Calculated properties

Crystal, Symmetry, Method, Result
orthorhombic Mn2O7Zn3, #36, r2SCAN+U, net magnetization 0.50 Bohr magnetons per atom
orthorhombic Cu4Sn4Tb3, #71, r²SCAN, D(E_F) with spin-orbit interaction 0.19 per eV per atom
rhombohedral Ir4Rh, #166, r²SCAN, Ir–Ir nearest-neighbor distance 2.71 angstrom; first-neighbor distance r(Rh–Ir) 2.71 angstrom
MnP-type PRu, -, r²SCAN, net magnetization 0.00 Bohr magnetons per atom
monoclinic AgCl4RbZn, #11, r2SCAN+SOC, SOC-induced valence-band spin splitting 0.00 meV; linear-in-k valence-band spin-splitting parameter 0.00 eV Å; spin splitting of the conduction band 0.00 meV; spin-splitting coefficient α for conduction electrons 0.00 eV Å
Ni2RuZnN, P4/mmm, r²SCAN, free-carrier plasma frequency 3.99 eV; √⟨v_F²⟩ 3.69 ×10⁵ m/s; product of resistivity and mean free path 12.6 ×10⁻¹⁶ Ω m²; smallest principal plasma frequency 2.48 eV; largest principal value of ω_p 5.96 eV; figure of merit ρλ along the optimal transport axis 5.60 ×10⁻¹⁶ Ω m²
monoclinic Ca5Ge2N6, #12, r2SCAN+SOC, SOC-induced valence-band spin splitting 0.00 meV; linear-in-k valence-band spin-splitting parameter 0.00 eV Å; spin splitting of the conduction band 0.00 meV; spin-splitting coefficient α for conduction electrons 0.00 eV Å
trigonal Br6CaInNd, #163, r2SCAN+rVV10, first-neighbor distance r(Ca–Br) 2.88 angstrom; first-neighbor distance r(Nd–Br) 2.89 angstrom; first-neighbor distance r(In–Br) 3.25 angstrom
orthorhombic Cu6MgZn6, #71, r²SCAN, unscreened Drude plasma frequency ħω_p 6.84 eV; lowest of the three principal unscreened plasma energies 6.56 eV; lowest-energy plasmon 12.11 eV; −Re(ε)/Im(ε) at a wavelength of 633 nm 0.98; fraction of incident sunlight absorbed by an opaque specimen 22 %; light transmittance τ_v of a 10 nm layer 19 %
Pd2PtAu, R3m, r²SCAN, R(450 nm) 65 %; R(550 nm) 67 %; R(633 nm) 68 %; R(650 nm) 69 %
orthorhombic CrFeTa2, #63, r²SCAN, imaginary dielectric function ε_2 (interband only) at 3 eV 20; imaginary dielectric function ε_2 (interband only) at 5 eV 13
apatite-type HO12P3Sr5, -, r²SCAN, energy above the convex hull 0.0 meV per atom; energy of cohesion 5.65 eV/atom; density ρ 4.02 g/cm^3
rhombohedral Co2FeSc, #166, r²SCAN, formation enthalpy -0.23 eV/atom
monoclinic La6PdSe5, #12, r2SCAN+rVV10, absorption cross section per unit volume of a small sphere in water from 400 to 700 nm 24 μm²/μm³; absorption cross section per unit volume of a small sphere in water from 700 to 1350 nm 13 μm²/μm³
monoclinic C14H8Br2S2, #15, r2SCAN+SOC, SOC-induced valence-band spin splitting 0.00 meV; linear-in-k valence-band spin-splitting parameter 0.00 eV Å; spin splitting of the conduction band 0.00 meV; spin-splitting coefficient α for conduction electrons 0.00 eV Å
monoclinic Cr11Mo5, #6, r²SCAN, Mo 4d orbital occupancy per atom 5.3; centroid of the occupied Mo 4d PDOS (E_F = 0) -2.86 eV; Cr 3d orbital occupancy per atom 5.0; centroid of the occupied Cr 3d PDOS (E_F = 0) -2.45 eV